Calculated properties

## Cd2ZnCuGe2O8 (Pm, #6)
PBEsol results
mean bond length at the Zn site for 6-fold coordination: 2.189 Å
mean bond length at the Cu site for 6-fold coordination: 2.162 Å

## MgZnSnO4 (Pmc21)
PBE results
mean bond length at the Zn site for 6-fold coordination: 2.342 Å

## Mg8ZnCdO10 (C2/m, #12)
PBEsol results
mean bond length at the Zn site for 6-fold coordination: 2.148 Å
mean bond length at the Cd site for 6-fold coordination: 2.259 Å

## MgZnGe4O10 (Amm2, #38)
PBE results
mean bond length at the Zn site for 6-fold coordination: 2.122 Å

## ZrVZn (Imma, #74)
PBE results
mean bond length at the Zn site for 6-fold coordination: 2.664 Å

## ordered Mg0.25Zn0.75F2 (Immm, #71)
r2SCAN results
mean bond length at the Zn site for 6-fold coordination: 2.031 Å